CoPd2Al2 (space group Cmmm) by r²SCAN → ΔEf -0.6 eV atom⁻¹
monoclinic Pb3Pd5 (space group C2/c, no. 15) by r²SCAN → cell volume per atom 19 A^3/atom
monoclinic RuNaF5 (space group C2/c, no. 15) by r2SCAN shifted to the HSE06 gap → refractive index nb at 589 nm 1.60, n(589 nm) nearly ⊥ bc 1.65, index of refraction at 589 nm for light polarized 4° from the c-axis 1.74
orthorhombic AlFeO2Cl2 (space group Pmm2, no. 25) by r2SCAN+U+rVV10 → effective mass of electrons along the crystallographic a axis 0.90 m_0
ZrAl3-type Pd3Mn by r²SCAN → fractional change in magnetic moment per fractional change in volume 0.21, bulk modulus of elasticity 162 GPa
orthorhombic Bi2CaO4 (space group Pnma, no. 62) by r²SCAN → cell volume per atom 15 A^3/atom
Sr3LaPd4 (space group P4/mmm) by r²SCAN → reflectivity at 450 nm 45 %, reflectivity at 550 nm 54 %, reflectivity at 633 nm 58 %, reflectivity at 650 nm 58 %
tetragonal Al4ZnCo3 (space group P4/mmm, no. 123) by r²SCAN → 400–700 nm absorption cross section per volume of a sphere in water in the small-particle limit 16 μm²/μm³, 700–1350 nm absorption cross section per volume of a sphere in water in the small-particle limit 4.8 μm²/μm³